KBaP [F-43m, #216] | LDA | direction-averaged hole mass mh (harmonic mean): 1.067 m_0 | GH: 12.61 GPa | modulus of elasticity (Hill average): 33.51 GPa | single-crystal elastic constant C11: 59.51 GPa | single-crystal elastic constant C12: 19.11 GPa
Sc6Se5 [C2/m, #12] | GGA-PBEsol | atomic volume: 20.6 Å3/atom
Mg3Co4Ga [P4/mmm, #123] | PBEsol+DMFT | largest local d moment surviving at long times in the paramagnet: 0.582 μB | maximum equal-time d-shell moment: 1.374 μB | quasiparticle mass enhancement factor m*/mb: 2.071
Rh2Al2Si [P-3m1] | LDA (remark: doubtful: it includes the strain energy of another functional's geometry) | formation enthalpy: -0.81 eV/atom
MgPt4PdSb [P4/mmm], -0.75% biaxial strain in the (001) plane | HSEsol | electronic DOS in a window of about ±0.2 eV centered on the Fermi energy: 0.246 states/eV per atom
Cd4SSeTe2 [I-42m, #121] | GGA-PBEsol | cell length a: 6.217 Å | lattice parameter c: 12.37 Å | density ρ: 5.666 g/cc | mean nearest-neighbour (NN) spacing: 2.621 Å
Ba6Ni5O15 [R32], -1% biaxial strain in the (10-10) plane | r²SCAN | net spin moment: 0.08 Bohr magnetons per atom
Ge2TiSe2Te2 [C2/m] | rev-vdW-DF2 (remark: doubtful: the cell's symmetry or starting geometry may have kept it from a lower structure) | atomic volume: 27.4 Å3/atom